DFT results

According to DFT (PBEsol), KVSe₂ in P6₃/mmc (in the KNbSe₂ lattice) has an elastic constant C33 of 107.4 GPa, an elastic constant C44 of 30.08 GPa, a Poisson's ratio (Hill average) of 0.203, a longitudinal speed of sound in a polycrystal of 4.382 km/s, a transverse speed of sound in a polycrystal of 2.676 km/s and an elastic Debye temperature of 313.0 K.
At the DFT (PBEsol) level, La2RhIn4Si2 in I4/mmm shows an elastic constant C33 of 163.2 GPa, an elastic constant C44 of 40.70 GPa, a Poisson's ratio (Hill average) of 0.263, a longitudinal speed of sound in a polycrystal of 4.406 km/s, a transverse speed of sound in a polycrystal of 2.499 km/s and an elastic Debye temperature of 290.2 K.
According to DFT (PBEsol), FrKNaSb in P3̄m1 (in the FrRbNaSb lattice) has an elastic constant C33 of 6.34 GPa, an elastic constant C44 of 7.23 GPa, a Poisson's ratio (Hill average) of 0.207, a longitudinal speed of sound in a polycrystal of 2.051 km/s, a transverse speed of sound in a polycrystal of 1.247 km/s and an elastic Debye temperature of 116.8 K.
At the DFT (PBEsol) level, Hf3Zr2TaN6 in P3m1 shows an elastic constant C33 of 566.9 GPa, an elastic constant C44 of 139.3 GPa, a Poisson's ratio (Hill average) of 0.248, a longitudinal speed of sound in a polycrystal of 6.564 km/s, a transverse speed of sound in a polycrystal of 3.798 km/s and an elastic Debye temperature of 558.5 K.
At the hybrid DFT (HSE06) level, Sr₂MgSe₃ in P3̄m1 shows an elastic constant C33 of 88.90 GPa, an elastic constant C44 of 33.89 GPa, a Poisson's ratio (Hill average) of 0.266, a longitudinal speed of sound in a polycrystal of 4.418 km/s, a transverse speed of sound in a polycrystal of 2.496 km/s and an elastic Debye temperature of 275.3 K.
According to hybrid DFT (HSE06), MoW6Al in R-3m has an elastic constant C33 of 510.9 GPa, an elastic constant C44 of 126.8 GPa, a Poisson's ratio (Hill average) of 0.299, a longitudinal speed of sound in a polycrystal of 5.397 km/s, a transverse speed of sound in a polycrystal of 2.890 km/s and an elastic Debye temperature of 384.5 K.
According to rVV10, In₃Se₄ in R3̄m has an elastic constant C33 of 48.42 GPa, an elastic constant C44 of 12.76 GPa and a Poisson's ratio (Hill average) of 0.304.
At the vdW-DF3-opt2 level, SrS3 in P-421m shows an elastic constant C33 of 81.37 GPa, an elastic constant C44 of 28.41 GPa, a Poisson's ratio (Hill average) of 0.235, a longitudinal speed of sound in a polycrystal of 4.926 km/s, a transverse speed of sound in a polycrystal of 2.899 km/s and an elastic Debye temperature of 342.6 K.
According to DFT (r2SCAN), La₄Tl₃ in R3̄ has an elastic constant C33 of 39.49 GPa, an elastic constant C44 of 6.33 GPa, a Poisson's ratio (Hill average) of 0.391, a longitudinal speed of sound in a polycrystal of 2.398 km/s, a transverse speed of sound in a polycrystal of 1.016 km/s and an elastic Debye temperature of 107.9 K.
According to DFT (LDA), Na₂PdBr₆ in R3̄ has an elastic constant C33 of 36.34 GPa, an elastic constant C44 of 15.28 GPa and a Poisson's ratio (Hill average) of 0.345.
According to DFT (PBEsol), CaBiPO₆ in P312 has an elastic constant C33 of 123.0 GPa, an elastic constant C44 of 42.98 GPa, a Poisson's ratio (Hill average) of 0.292, a longitudinal speed of sound in a polycrystal of 5.698 km/s, a transverse speed of sound in a polycrystal of 3.086 km/s and an elastic Debye temperature of 443.3 K.
At the DFT (r2SCAN) level, Z-phase TaCrN shows an elastic constant C33 of 516.8 GPa, an elastic constant C44 of 139.8 GPa, a Poisson's ratio (Hill average) of 0.255, a longitudinal speed of sound in a polycrystal of 6.788 km/s, a transverse speed of sound in a polycrystal of 3.891 km/s and an elastic Debye temperature of 577.8 K.
At the PBEsol+D3 level, InS in P3̄m1 shows an elastic constant C33 of 36.05 GPa, an elastic constant C44 of 17.75 GPa and a Poisson's ratio (Hill average) of 0.261.
At the DFT (PBEsol) level, BaTaNO₂ in P4/mmm shows an elastic constant C33 of 444.7 GPa, an elastic constant C44 of 121.6 GPa, a Poisson's ratio (Hill average) of 0.232, a longitudinal speed of sound in a polycrystal of 6.554 km/s, a transverse speed of sound in a polycrystal of 3.871 km/s and an elastic Debye temperature of 534.4 K.
According to DFT (PBEsol), Ag8Ni in I4/mmm has an elastic constant C33 of 152.8 GPa, an elastic constant C44 of 61.57 GPa, a Poisson's ratio (Hill average) of 0.362, a longitudinal speed of sound in a polycrystal of 4.091 km/s, a transverse speed of sound in a polycrystal of 1.904 km/s and an elastic Debye temperature of 253.7 K.
At the DFT (r2SCAN) level, Ni5GaP in P4/mmm (on the lattice of Pd5GaP) shows an elastic constant C33 of 73.41 GPa, an elastic constant C44 of 29.34 GPa, a Poisson's ratio (Hill average) of 0.128, a longitudinal speed of sound in a polycrystal of 3.503 km/s, a transverse speed of sound in a polycrystal of 2.288 km/s and an elastic Debye temperature of 304.4 K.